Computed values

bare Ni(111) surface, O atom (in C5MoO5; bonded to C; one of 2 alike) of reacted Mo(CO)6 (split into C5MoO5 (on Ni) and CO (on Ni)), coverage 1.20 × 10¹⁴ cm⁻² by RPBE ΔSCF on r²SCAN+rVV10 geometries (remark: not checked against measurements; other products may be lower; a charge-transfer final state, so the main line may lie higher) -> O 1s XPS chemical shift (work function of the adsorbate-free surface added) from O bound to C in gas-phase molybdenum hexacarbonyl -2.52 eV
chlorine-passivated germanium (110) surface, reaction AsH3(g) + Cl* → AsH2* + HCl(g) (exchange with a surface group; the two bonds swap partners) at a surface Ge atom, A = 1.36 nm² per surface cell by ωB97M-V//r²SCAN+rVV10 with a CCSD(T) cluster correction (remark: not checked against measurements; includes the strain of a crowded layer) -> transition-state energy relative to the adsorbed state 2.26 eV, energy of the transition state above the separated reactants 2.04 eV, reverse barrier from the adsorbed products 2.51 eV, overall energy barrier including desorption (largest rise from any state to a later one) 2.26 eV
post-reactive complex for Co(CH2CHCH2)(CO)3 + SiH2I2 → CoI(CO)3 + SiH2ICH2CHCH2 (ligand exchange, gas phase), singlet spin state by ωB97X-D3(BJ) -> entropy with respect to the infinitely separated reactants (298 K, 1 bar) -175.0 J/(mol K), C–I distance for the extra bond between the two reactants 2.97 Å, Mayer bond order of the additional C–I bond between the two reactants 0.12, total Hirshfeld charge of the reactant 1 fragment 0.16 e
a-InZnO (In:Zn = 1:2), O atom (bonded to 1 In and 3 Zn at 1.95 to 2.18 Å), quenched structure 6, no defects by LAK on r²SCAN geometries (remark: such values missed their lab check; a learned potential made the glass) -> ¹⁷O quadrupole coupling C_Q (eQV_zz/h) -1.42 MHz
α-quartz SiO2 in P3221, Hf on Si's site next to Zr on Si's site, charge -1, spin 1/2, about C1 symmetry, nucleus: Zr with 4 O at 1.97 to 2.00 Å, part of the defect and with the most spin by HSE06 hybrid DFT (remark: hardly checked against measurements for such a metal; a lower, rearranged state exists; much of the isotropic part may be the PAW potential's error; the isotropic part is numerically unsure by about 3 MHz; the orbital term is left out, and may be large; the isotropic part lacks core polarization) -> A(⁹¹Zr) principal value (smallest in magnitude) -201 MHz, A(⁹¹Zr) principal value (middle in magnitude) -211 MHz, zirconium-91 principal hyperfine coupling (largest in magnitude) -243 MHz
H_i in a-In-Ga-Zn-O (In:Ga:Zn = 3:1:2), sample-averaged, Fermi level at the conduction band minimum (n-type limit), ½H2 reference by HSE06 (relaxed in HSE06) (remark: a learned potential made the glass; the activation energy is too high, to judge by measurements) -> E_form,min + E_mig (long-range), charge +1 0.01 eV
a-InGaO (In:Ga = 1:5), In atom (bonded to 5 O; 2.48 Å from the defect) at interstitial H (charge -1; as H on metal; nearest metals Ga at 1.5 Å, In at 2.5 Å, Ga at 2.8 Å, Ga at 2.9 Å and Ga at 3.2 Å) by r2SCAN meta-GGA (remark: not checked against measurements; a learned potential made the glass; usually not the lowest form at this charge; without the cell's charged background, about 0.2 eV higher per unit of positive charge; with the core hole its sign may differ) -> ΔE_B(In 1s, initial state) with respect to the pristine-film In average 0.09 eV, initial-state ΔBE(In 1s) vs. the same atom without the defect -0.14 eV
Ga(OH)2(H2O)-PH2 + H2O2 reaction in water (Ga–P bond oxidation, cluster model of GaP), multistep oxidation in 1 M etchant with 6 extra explicit solvent waters by ωB97M-V/C-PCM//B3LYP-D4 (remark: this method missed its lab check; includes the metal's uptake of water; the metal may hold too few waters) -> reactant-complex free energy at 25 °C, referenced to the free reactants -15.0 kJ mol⁻¹, first transition-state free energy referenced to the reactants at infinite separation (gallium–oxygen bond formation, 25 °C) 45.3 kJ mol⁻¹, ΔG for forming the first intermediate, with the bond unbroken and a new non-water ligand on the metal, from the separate reactants at 25 °C -15.8 kJ mol⁻¹, G_rel of the 2nd TS (H transfer, 25 °C, reference: reactants at infinite separation) 57.7 kJ mol⁻¹, Gibbs energy of the 2nd intermediate with respect to the infinitely separated reactants at 25 °C (bond retained, new group other than water coordinated to the metal) -0.9 kJ mol⁻¹, Gibbs free energy change from the separated reactants to the product complex at 25 °C -365.3 kJ mol⁻¹
amorphous indium gallium zinc oxide with an atomic ratio of In:Ga:Zn = 2:1:1, In atom (bonded to 6 O; 3.97 Å from the defect) at an O vacancy with one H 2.3 Å away (charge -1; as H on metal; the missing O was bonded to 1 In, 1 Ga and 1 Zn; the metals nearest to the vacant site are Ga at 1.6 Å, In at 1.8 Å, Zn at 2.6 Å, Zn at 2.9 Å and Ga at 3.4 Å) by r2SCAN meta-GGA (remark: not checked against measurements; a learned potential made the glass; metals trap two of the electrons, and in HSE06 such forms are almost never as stable as charge +1; without the cell's charged background, about 0.2 eV higher per unit of positive charge; with the core hole its sign may differ) -> ΔE_B(In 1s, initial state) with respect to the pristine-film In average 0.42 eV, initial-state ΔBE(In 1s) vs. the same atom without the defect -0.04 eV
near-interfacial Cu_i defect in an a-Al2O3/a-InGa3Zn2O8 stack, 1.0 Å into the amorphous InGa3Zn2O8 from interface 2, bonded to 4 O at charge +3, bonded to 2 O at charge +1, Fermi level at the VBM of amorphous InGa3Zn2O8, against fcc Cu by r2SCAN meta-GGA (remark: one site in one model; includes a wider rearrangement of the stack; the defect moves or rebonds away from this site; not converged with the cell's size; not checked against measurements) -> E^f (q = +3) -2.55 eV, E^f (q = +2) -2.38 eV
overall reaction WBr5 (g) + 5 SiH(CH3)3 (g) → W (s) + 5 SiBr(CH3)3 (g) + 5/2 H2 (g) by ωB97M(2) with measured sublimation enthalpies (remark: the same calculation in ωB97M-V missed its lab check) -> Δ_rH(298 K) -4.45 eV
CO2 on Si(100)-(2×1) with each dimer atom capped by a single F, 0.85 intact molecules per nm² by RPBE-D3//r²SCAN+rVV10 (remark: not checked against measurements; at best metastable, as a reacted form is lower in r2SCAN+rVV10) -> ΔE_ads (negative means binding) -0.24 eV